Q: What does GGA-PBE give for monoclinic Ge3Si3N8 (space group #6) (+2.4% equibiaxial strain in (100)) (remark: doubtful)?
A: The strain energy E_s is 14.12 meV atom⁻¹.

Q: What does PET-MAD-S 1.6 (machine-learned potential) give for rhombohedral AgNiAsCl (space group #160) (-0.75% equibiaxial strain in (0001))?
A: The strain energy E_s is 0.661 meV atom⁻¹ and the ⟨σ_∥⟩ (tension positive) is -0.797 GPa.

Q: What does PET-OMat-S+D3(BJ) (machine-learned potential) give for rhombohedral gallium aluminum oxide GaAlO3 (space group #161) (+0.75% equibiaxial strain in (0001))?
A: The strain energy E_s is 1.546 meV atom⁻¹ and the ⟨σ_∥⟩ (tension positive) is 3.588 GPa.

Q: What does GFN1-xTB (tight binding) give for Al4PAs3 (space group Pmm2) (-2.4% biaxial strain in the (001) plane)?
A: The strain energy E_s is 7.093 meV atom⁻¹ and the ⟨σ_∥⟩ (tension positive) is -2.286 GPa.

Task: estimate the GGA-PBE result for orthorhombic NaGe3P3 (space group #26) (-1% equibiaxial strain in (001)).
Answer: strain energy E_s 1.102 meV atom⁻¹ and ⟨σ_∥⟩ (tension positive) -0.731 GPa

Q: What does MACE-MPA-0 (machine-learned potential) give for tetragonal lead iron tantalum oxide Pb2FeTaO6 (space group #123) (+5.4% shear deformation between [110] and [001]) (remark: not the ground state)?
A: The strain energy E_s is 6.147 meV atom⁻¹ and the τ is 3.644 GPa.

Q: What does GGA-PBE give for trigonal lanthanum yttrium oxide LaYO3 (space group #156) (+4.5% (10-10) biaxial strain, out-of-plane dimension fixed)?
A: The strain energy E_s is 41.32 meV atom⁻¹ and the ⟨σ_∥⟩ (tension positive) is 8.846 GPa.

Task: estimate the DFT-LDA result for trigonal indium gallium telluride InGa3Te4 (space group #156) (-2% equibiaxial strain in (0001)).
Answer: strain energy E_s 6.758 meV atom⁻¹ and ⟨σ_∥⟩ (tension positive) -1.863 GPa

Task: estimate the GGA-PBEsol result for hexagonal Cs2YAsSe (space group #187) (+0.8% axial strain in the [11-20] direction).
Answer: strain energy E_s 0.026 meV atom⁻¹ and uniaxial normal stress (compression negative) 0.035 GPa

Task: estimate the CHGNet 0.3.0 (machine-learned potential) result for CoWP (space group Pnma) (+1% uniaxial strain along [010]) (remark: doubtful: it relaxed to a cell whose proportions differ from the given one's by over 8%).
Answer: strain energy E_s 0.163 meV atom⁻¹ and uniaxial normal stress (compression negative) 0.435 GPa

Q: What does PET-OMAD-S+D3(BJ) (machine-learned potential) give for trigonal indium gallium nitride InGaN2 (space group #156) (-1.2% axial strain in the [0001] direction)?
A: The strain energy E_s is 1.516 meV atom⁻¹ and the uniaxial normal stress (compression negative) is -3.075 GPa.

Task: estimate the PET-OMAD-S (machine-learned potential) result for trigonal HfZr2CN2 (space group #156) (uniaxial strain ∥ [0001]: +2.4%, transverse dimensions constant).
Answer: strain energy E_s 7.860 meV atom⁻¹ and uniaxial normal stress (compression negative) 8.791 GPa

Task: estimate the GGA-PBEsol result for rhombohedral Ga2TeSe (space group #166) (-1% equibiaxial strain in (11-20)).
Answer: strain energy E_s 1.559 meV atom⁻¹ and ⟨σ_∥⟩ (tension positive) -1.057 GPa

Q: What does PET-OMat-S (machine-learned potential) give for monoclinic intermetallic Fe3Co3PtNi5 (space group #6) (+1.2% axial strain in the [001] direction)?
A: The strain energy E_s is 0.860 meV atom⁻¹ and the uniaxial normal stress (compression negative) is 2.006 GPa.

Q: What does PET-OMat-S (machine-learned potential) give for hexagonal Ti3Co3Ge2Si (space group #174) (+3% (10-10) biaxial strain, out-of-plane dimension fixed)?
A: The strain energy E_s is 26.67 meV atom⁻¹ and the ⟨σ_∥⟩ (tension positive) is 9.860 GPa.

Task: estimate the MACE-MPA-0 (machine-learned potential) result for rhombohedral BaTiO3 (space group #160) (-2% axial strain in the [0001] direction).
Answer: strain energy E_s 3.750 meV atom⁻¹ and uniaxial normal stress (compression negative) -4.595 GPa

Task: estimate the GGA-PBE result for LaInO3 (space group R-3c) (-2% uniaxial strain along [0001]).
Answer: strain energy E_s 2.691 meV atom⁻¹ and uniaxial normal stress (compression negative) -3.050 GPa

Task: estimate the PET-MAD-S 1.6+D3(BJ) (machine-learned potential) result for CsI (space group Fm-3m) (+3% biaxial strain in the (111) plane).
Answer: strain energy E_s 2.921 meV atom⁻¹ and ⟨σ_∥⟩ (tension positive) 0.289 GPa

Q: What does PET-OMat-S (machine-learned potential) give for orthorhombic intermetallic HfZrNi2Al2 (space group #38) (+2% (001) biaxial strain, out-of-plane dimension fixed)?
A: The strain energy E_s is 11.47 meV atom⁻¹ and the ⟨σ_∥⟩ (tension positive) is 5.530 GPa.

Q: What does GGA-PBE give for monoclinic indium gallium aluminum antimonide In2Ga3AlSb6 (space group #8) (+2.4% shear deformation between [010] and [100])?
A: The strain energy E_s is 1.379 meV atom⁻¹ and the τ is 0.593 GPa.

Q: What does GGA-PBEsol give for GaAlN2 (space group R3m) (+3% biaxial strain in the (11-20) plane, other dimensions held)?
A: The strain energy E_s is 27.79 meV atom⁻¹ and the ⟨σ_∥⟩ (tension positive) is 12.77 GPa.

Task: estimate the GGA-PBE result for ilmenite-type ZnGeO3 (space group #148) (uniaxial strain ∥ [1-100]: +2%, transverse dimensions constant).
Answer: strain energy E_s 3.716 meV atom⁻¹ and uniaxial normal stress (compression negative) 6.063 GPa

Q: What does GGA-PBEsol give for defect chalcopyrite HgAl2Se4 (space group I-4) (+3% biaxial strain in the (110) plane, other dimensions held)?
A: The strain energy E_s is 11.70 meV atom⁻¹ and the ⟨σ_∥⟩ (tension positive) is 2.354 GPa.

Q: What does MACE-MPA-0 (machine-learned potential) give for monoclinic SnSi4C2Ge3 (space group #8) (-2% equibiaxial strain in (001))?
A: The strain energy E_s is 5.521 meV atom⁻¹ and the ⟨σ_∥⟩ (tension positive) is -2.526 GPa.